With r2SCAN, we obtain for Y2Ni4Zn5 (Fmmm) a ΔH_f of -0.34 eV per atom.
Calculations on Y2ZnCrO6 (P-1) with r2SCAN+U yield a ΔH_f of -2.89 eV per atom.
Calculations on Ba12Cu5In (Immm) with r2SCAN yield a ΔH_f of -0.04 eV per atom.
With r2SCAN, we obtain for Sr2CuAu3Sn4 (P-4m2) a ΔH_f of -0.53 eV per atom.
Calculations on Co10GeB3 (Fm-3m) with r2SCAN yield a ΔH_f of -0.08 eV per atom.
With r2SCAN+rVV10, we obtain for La4CBi2 (I4/mmm) a ΔH_f of -0.82 eV per atom.
Calculations on Cu7P (Fm-3m) with r2SCAN yield a ΔH_f of 0.03 eV per atom.
Calculations on PbBi2Fe2TiO9 (Cmm2) with r2SCAN+U yield a ΔH_f of -1.86 eV per atom.
With r2SCAN+rVV10, we obtain for RbTmSnCl6 (P312) a ΔH_f of -2.12 eV per atom.
Calculations on V2MoFe (Fm-3m) with r2SCAN yield a ΔH_f of -0.09 eV per atom.
Calculations on Mg2CuAg (P4/mmm) with r2SCAN yield a ΔH_f of -0.12 eV per atom.
Calculations on K2Se5 (P2_12_12_1) with r2SCAN+rVV10 yield a ΔH_f of -0.69 eV per atom.